Formula	System	Functional	Remark	Result
bare RuAl(110)	ordered monolayer of the amine C12H27N (R-NH2 → RNH2*, R = dodecyl), 3.99 molecules per nm², 1 per cell	BEEF-vdW on rev-vdW-DF2 geometries	not checked against measurements; r2SCAN+rVV10's magnetism here may be an artefact	reaction energy per molecule relative to the uncoated surface and gas-phase molecules (negative = favorable) -1.33 eV; WF of the uncoated surface 4.91 eV
bare Ta(110)	ordered monolayer of C6H6O (R-OH → RO* + ½ H2, R = phenyl), 4.35 molecules per nm², 2 per cell	BEEF-vdW on rev-vdW-DF2 geometries	not checked against measurements; a ring has leant over, and binds through its carbons	reaction energy per molecule relative to the uncoated surface and gas-phase molecules (negative = favorable) -1.94 eV
Ag(111) (clean surface)	ordered monolayer of the phosphonic acid C12H27O3P (R-PO(OH)2 → RPO3* + H2, R = dodecyl), 3.47 molecules/nm², 1 per cell	BEEF-vdW on rev-vdW-DF2 geometries	not checked against measurements	reaction energy per molecule relative to the uncoated surface and gas-phase molecules (negative = favorable) -0.56 eV; WF of the uncoated surface 4.63 eV
Pt(111) (clean surface)	ordered monolayer of the amine C18H39N (R-NH2 → RNH2*, R = octadecyl), 3.75 molecules/nm², 1 per cell	optB88-vdW on rev-vdW-DF2 geometries	not checked against measurements	reaction energy per molecule relative to the uncoated surface and gas-phase molecules (negative = favorable) -3.17 eV
clean NiAl(110) surface	ordered monolayer of the amine C8H19N (R-NH2 → RNH2*, R = octyl), 3.46 molecules/nm², 2 per cell	rev-vdW-DF2	not checked against measurements	reaction energy per molecule relative to the uncoated surface and gas-phase molecules (negative = favorable) -1.40 eV; reaction energy per unit area relative to the uncoated surface and gas-phase molecules (negative = favorable) -4.9 eV/nm²; WF of the uncoated surface 4.91 eV
Pd(111) (clean surface)	ordered monolayer of the carboxylic acid C9H18O2 (R-COOH → RCOO* + ½ H2, R = octyl), 5.09 molecules/nm², 1 per cell	optB88-vdW on rev-vdW-DF2 geometries	not checked against measurements; r2SCAN+rVV10's magnetism here may be an artefact	reaction energy per molecule relative to the uncoated surface and gas-phase molecules (negative = favorable) -1.21 eV
Ni(111) (clean surface)	ordered monolayer of the alcohol C4H10O (R-OH → RO* + ½ H2, R = butyl), 4.81 molecules/nm², 1 per cell	rev-vdW-DF2	not checked against measurements	reaction energy per molecule relative to the uncoated surface and gas-phase molecules (negative = favorable) -0.83 eV; reaction energy per unit area relative to the uncoated surface and gas-phase molecules (negative = favorable) -4.0 eV/nm²; WF of the uncoated surface 5.37 eV
Rh(111) (clean surface)	ordered monolayer of the phosphonic acid C4H11O3P (R-PO(OH)2 → RPO3H* + ½ H2, R = butyl), 4.6 molecules/nm², 2 per cell	optB88-vdW on rev-vdW-DF2 geometries	not checked against measurements	reaction energy per molecule relative to the uncoated surface and gas-phase molecules (negative = favorable) -1.99 eV
bare Au(111)	ordered monolayer of the alcohol C8H18O (R-OH → RO* + ½ H2, R = octyl), 5.49 molecules per nm², 2 per cell	r²SCAN+rVV10 on rev-vdW-DF2 geometries	not checked against measurements; without the herringbone reconstruction	reaction energy per molecule relative to the uncoated surface and gas-phase molecules (negative = favorable) 0.19 eV; WF of the uncoated surface 5.28 eV
bare CoSi2(111), ending in a Si-Co-Si trilayer	ordered monolayer of the amine C18H39N (R-NH2 → RNH2*, R = octadecyl), 4.1 molecules/nm², 2 per cell	BEEF-vdW on rev-vdW-DF2 geometries	not checked against measurements; not every molecule is bonded to the surface	reaction energy per molecule relative to the uncoated surface and gas-phase molecules (negative = favorable) -1.57 eV
bare β-Mo$_2$N(001)	ordered monolayer of the carboxylic acid C13H26O2 (R-COOH → RCOO* + ½ H2, R = dodecyl), 3.69 molecules/nm², 2 per cell	BEEF-vdW on rev-vdW-DF2 geometries	not checked against measurements; r2SCAN+rVV10's magnetism here may be an artefact; the uncoated surface has a lower, rebuilt form	reaction energy per molecule relative to the uncoated surface and gas-phase molecules (negative = favorable) -2.84 eV
clean MgO(100) surface	ordered monolayer of the amine C10H6F17N (R-NH2 → RNH2*, R = 1H,1H,2H,2H-perfluorodecyl), 3.79 molecules/nm², 2 per cell	BEEF-vdW on rev-vdW-DF2 geometries	not checked against measurements	reaction energy per molecule relative to the uncoated surface and gas-phase molecules (negative = favorable) -1.39 eV
clean rutile SnO$_2$ (110) surface	ordered monolayer of the amine C8H19N (R-NH2 → RNH2*, R = octyl), 3.11 molecules/nm², 2 per cell	r²SCAN+rVV10 on rev-vdW-DF2 geometries	not checked against measurements; sensitive to the slab's thickness	reaction energy per molecule relative to the uncoated surface and gas-phase molecules (negative = favorable) -2.56 eV
bare Ir(111)	ordered monolayer of the sulfonic acid C6H6O3S (R-SO3H → RSO3* + ½ H2, R = phenyl), 3.93 molecules per nm², 2 per cell	BEEF-vdW on rev-vdW-DF2 geometries	not checked against measurements; a thicker slab probably binds a little more strongly	reaction energy per molecule relative to the uncoated surface and gas-phase molecules (negative = favorable) -0.75 eV
clean AlN(10$\bar{1}$0) surface	ordered monolayer of the thiol C11H22S (R-SH → RS* + H*, R = undec-10-enyl, H* on a surface anion), 3.24 molecules/nm², 1 per cell	r²SCAN+rVV10 on rev-vdW-DF2 geometries	not checked against measurements	reaction energy per molecule relative to the uncoated surface and gas-phase molecules (negative = favorable) -3.99 eV
clean RuO$_2$(110) surface	ordered monolayer of C6H6O (R-OH → RO* + H*, R = phenyl, H* on a surface anion), 3.4 molecules/nm², 2 per cell	r²SCAN+rVV10 on rev-vdW-DF2 geometries	not checked against measurements; r2SCAN+rVV10's magnetism here may be an artefact; without spin, though the layer may be magnetic	reaction energy per molecule relative to the uncoated surface and gas-phase molecules (negative = favorable) -2.28 eV
clean ($\bar{1}$11) surface of monoclinic HfO$_2$	ordered monolayer of the carboxylic acid C7H5F9O2 (R-COOH → RCOO* + H*, R = 1H,1H,2H,2H-perfluorohexyl, H* on a surface anion), 2.29 molecules/nm², 1 per cell	optB88-vdW on rev-vdW-DF2 geometries	not checked against measurements	reaction energy per molecule relative to the uncoated surface and gas-phase molecules (negative = favorable) -3.29 eV
pristine α-Al$_2$O$_3$(1$\bar{1}$02)	ordered monolayer of the carboxylic acid C5H10O2 (R-COOH → RCOO* + H*, R = butyl, H* on a surface anion), 4.11 molecules/nm², 1 per cell	r²SCAN+rVV10 on rev-vdW-DF2 geometries	not checked against measurements	reaction energy per molecule relative to the uncoated surface and gas-phase molecules (negative = favorable) -3.48 eV
bare wurtzite ZnO(10-10)	ordered monolayer of the phosphonic acid C6H7O3P (R-PO(OH)2 → RPO3H* + H*, R = phenyl, H* on a surface anion), 3.98 molecules per nm², 2 per cell	BEEF-vdW on rev-vdW-DF2 geometries	not checked against measurements; protons moved, so the layer isn't quite the equation's product	reaction energy per molecule relative to the uncoated surface and gas-phase molecules (negative = favorable) -2.76 eV
clean GaN(10$\bar{1}$0) surface	ordered monolayer of the alcohol C18H38O (R-OH → RO* + H*, R = octadecyl, H* on a surface anion), 2.43 molecules/nm², 2 per cell	r²SCAN+rVV10 on rev-vdW-DF2 geometries	not checked against measurements	reaction energy per molecule relative to the uncoated surface and gas-phase molecules (negative = favorable) -4.00 eV
H-terminated Si(110) (one H per surface Si atom)	ordered monolayer of the alkyne C8H6 (Si-H* + R-C≡CH → Si-CH=CHR*, R = phenyl), 4.79 molecules/nm², 2 per cell	rev-vdW-DF2	not checked against measurements	reaction energy per molecule relative to the uncoated surface and gas-phase molecules (negative = favorable) -2.43 eV; reaction energy per unit area relative to the uncoated surface and gas-phase molecules (negative = favorable) -11.6 eV/nm²
clean rutile TiO$_2$ (110) surface	ordered monolayer of the phosphonic acid C11H25O3P (R-PO(OH)2 → RPO3H* + H*, R = undecyl, H* on a surface anion), 3.49 molecules/nm², 2 per cell	BEEF-vdW on rev-vdW-DF2 geometries	not checked against measurements; sensitive to the slab's thickness; protons moved, so the layer isn't quite the equation's product	reaction energy per molecule relative to the uncoated surface and gas-phase molecules (negative = favorable) -2.40 eV
bare tetragonal SrTiO3(001), TiO2-ended	ordered monolayer of the sulfonic acid C18H38O3S (R-SO3H → RSO3* + H*, R = octadecyl, H* on a surface anion), 4.95 molecules/nm², 3 per cell	optB88-vdW on rev-vdW-DF2 geometries	not checked against measurements	reaction energy per molecule relative to the uncoated surface and gas-phase molecules (negative = favorable) -4.31 eV
clean rutile GeO$_2$ (110) surface	ordered monolayer of the thiol C18H38S (R-SH → RS* + H*, R = octadecyl, H* on a surface anion), 4.2 molecules/nm², 3 per cell	r²SCAN+rVV10 on rev-vdW-DF2 geometries	not checked against measurements; sensitive to the slab's thickness; not every molecule is bonded to the surface; protons moved, so the layer isn't quite the equation's product	reaction energy per molecule relative to the uncoated surface and gas-phase molecules (negative = favorable) -2.64 eV
bare hexagonal La2O3(0001)	ordered monolayer of the alcohol C8H18O (R-OH → RO* + H*, R = octyl, H* on a surface anion), 3.74 molecules per nm², 2 per cell	rev-vdW-DF2	not checked against measurements; includes a rearrangement of the surface	reaction energy per molecule relative to the uncoated surface and gas-phase molecules (negative = favorable) -1.76 eV; reaction energy per unit area relative to the uncoated surface and gas-phase molecules (negative = favorable) -6.6 eV/nm²
Al(111) (clean surface)	ordered monolayer of the carboxylic acid C13H26O2 (R-COOH → RCOO* + ½ H2, R = dodecyl), 3.63 molecules/nm², 1 per cell	rev-vdW-DF2	not checked against measurements; a thicker slab binds a little more weakly	reaction energy per molecule relative to the uncoated surface and gas-phase molecules (negative = favorable) -2.72 eV; reaction energy per unit area relative to the uncoated surface and gas-phase molecules (negative = favorable) -9.9 eV/nm²
Cu(100) (clean surface)	ordered monolayer of the carboxylic acid C7H5F9O2 (R-COOH → RCOO* + ½ H2, R = 1H,1H,2H,2H-perfluorohexyl), 3.16 molecules/nm², 1 per cell	r²SCAN+rVV10 on rev-vdW-DF2 geometries	not checked against measurements	reaction energy per molecule relative to the uncoated surface and gas-phase molecules (negative = favorable) -1.68 eV; WF of the uncoated surface 4.66 eV
clean TiN(100) surface	ordered monolayer of the phosphonic acid C18H39O3P (R-PO(OH)2 → RPO3H* + ½ H2, R = octadecyl), 3.2 molecules/nm², 2 per cell	BEEF-vdW on rev-vdW-DF2 geometries	not checked against measurements	reaction energy per molecule relative to the uncoated surface and gas-phase molecules (negative = favorable) -3.79 eV; WF of the uncoated surface 3.15 eV
Re(0001) (clean surface)	ordered monolayer of the carboxylic acid C19H38O2 (R-COOH → RCOO* + ½ H2, R = octadecyl), 4.36 molecules/nm², 2 per cell	BEEF-vdW on rev-vdW-DF2 geometries	not checked against measurements	reaction energy per molecule relative to the uncoated surface and gas-phase molecules (negative = favorable) -2.34 eV; WF of the uncoated surface 5.24 eV
clean (001) surface of monoclinic ZrO$_2$	ordered monolayer of the phosphonic acid C12H27O3P (R-PO(OH)2 → RPO3H* + H*, R = dodecyl, H* on a surface anion), 3.73 molecules/nm², 1 per cell	BEEF-vdW on rev-vdW-DF2 geometries	not checked against measurements; the surface may rebuild to a lower form; includes a rearrangement of the surface	reaction energy per molecule relative to the uncoated surface and gas-phase molecules (negative = favorable) -3.16 eV
adsorbate-free θ-phase TaN(0001) with Ta as the top layer	ordered monolayer of the phosphonic acid C12H27O3P (R-PO(OH)2 → RPO3H* + ½ H2, R = dodecyl), 3.36 molecules/nm², 1 per cell	r²SCAN+rVV10 on rev-vdW-DF2 geometries	not checked against measurements; the uncoated surface has a lower, rebuilt form; a packing that reacted further is lower, so the layer may not last	reaction energy per molecule relative to the uncoated surface and gas-phase molecules (negative = favorable) -3.98 eV
Ru(0001) (clean surface)	ordered monolayer of the phosphonic acid C18H39O3P (R-PO(OH)2 → RPO3H* + ½ H2, R = octadecyl), 3.97 molecules/nm², 1 per cell	r²SCAN+rVV10 on rev-vdW-DF2 geometries	not checked against measurements	reaction energy per molecule relative to the uncoated surface and gas-phase molecules (negative = favorable) -3.83 eV; WF of the uncoated surface 5.17 eV